{"formula": "gaseous MgCp", "case": "name: (cyclopentadienyl)magnesium", "xc": "ωB97M-V//ωB97X-D3(BJ)", "ΔE for cation relaxation from the neutral equilibrium structure [eV]": -0.18, "E(anion, optimized) − E(anion, neutral geometry) [eV]": -0.21}
{"formula": "gaseous InH(OtBu)", "case": "name: (tert-butoxo)hydridoindium", "xc": "ωB97M-V//ωB97X-D3(BJ)", "ΔE for cation relaxation from the neutral equilibrium structure [eV]": -1.06, "E(anion, optimized) − E(anion, neutral geometry) [eV]": -0.47}
{"formula": "gaseous OEt", "case": "name: ethoxyl radical", "xc": "ωB97M-V//ωB97X-D3(BJ)", "remark": "a structure keeps a stray imaginary mode", "E(cation, rearranged minimum) − E(cation, neutral geometry) [eV]": -4.18, "E(anion, optimized) − E(anion, neutral geometry) [eV]": -0.16}
{"formula": "gaseous ReO3(NH2)", "case": "name: amidotrioxorhenium", "xc": "ωB97M-V//ωB97X-D3(BJ)", "ΔE for cation relaxation from the neutral equilibrium structure [eV]": -0.29, "E(anion, optimized) − E(anion, neutral geometry) [eV]": -0.56}
{"formula": "gaseous Ta(NMe2)4", "case": "name: tetrakis(dimethylamido)tantalum", "xc": "ωB97M-V//ωB97X-D3(BJ)", "ΔE for cation relaxation from the neutral equilibrium structure [eV]": -0.78}
{"formula": "gaseous MoO2Me", "case": "name: methyldioxomolybdenum", "xc": "ωB97M-V//ωB97X-D3(BJ)", "ΔE for cation relaxation from the neutral equilibrium structure [eV]": -0.30}
{"formula": "gaseous MoO2Cl", "case": "name: chlorodioxomolybdenum", "xc": "ωB97M-V//ωB97X-D3(BJ)", "ΔE for cation relaxation from the neutral equilibrium structure [eV]": -0.32}
{"formula": "gaseous EtCpH", "case": "name: 1-ethylcyclopentadiene", "xc": "ωB97M-V//ωB97X-D3(BJ)", "ΔE for cation relaxation from the neutral equilibrium structure [eV]": -0.21}
{"formula": "gaseous SnF3", "case": "name: tin trifluoride", "xc": "ωB97M-V//ωB97X-D3(BJ)", "ΔE for cation relaxation from the neutral equilibrium structure [eV]": -1.09, "E(anion, optimized) − E(anion, neutral geometry) [eV]": -0.62}
{"formula": "gaseous Ga(allyl)2", "case": "name: bis(allyl)gallium", "xc": "ωB97M-V//ωB97X-D3(BJ)", "ΔE for cation relaxation from the neutral equilibrium structure [eV]": -0.90, "E(anion, optimized) − E(anion, neutral geometry) [eV]": -0.39}
{"formula": "gaseous AlMe2(CH2Ph)", "case": "name: (benzyl)dimethylaluminium", "xc": "ωB97M-V//ωB97X-D3(BJ)", "ΔE for cation relaxation from the neutral equilibrium structure [eV]": -0.56}
{"formula": "gaseous AsOBr2", "case": "name: dibromooxoarsenic", "xc": "ωB97M-V//ωB97X-D3(BJ)", "remark": "spin-contaminated", "E(cation, rearranged minimum) − E(cation, neutral geometry) [eV]": -1.30}
{"formula": "gaseous SnH3(NH2)", "case": "name: amidotrihydridotin", "xc": "ωB97M-V//ωB97X-D3(BJ)", "ΔE for cation relaxation from the neutral equilibrium structure [eV]": -0.77}
{"formula": "gaseous MeCH=NH", "case": "name: ethanimine", "xc": "ωB97M-V//ωB97X-D3(BJ)", "ΔE for cation relaxation from the neutral equilibrium structure [eV]": -0.73}
{"formula": "gaseous WHF2", "case": "name: difluorohydridotungsten", "xc": "ωB97M-V//ωB97X-D3(BJ)", "remark": "a ground state's spin is unsure", "ΔE for cation relaxation from the neutral equilibrium structure [eV]": -0.53, "E(anion, optimized) − E(anion, neutral geometry) [eV]": -0.16}
{"formula": "gaseous MgMe(OH)", "case": "name: hydroxo(methyl)magnesium", "xc": "ωB97M-V//ωB97X-D3(BJ)", "ΔE for cation relaxation from the neutral equilibrium structure [eV]": -0.73}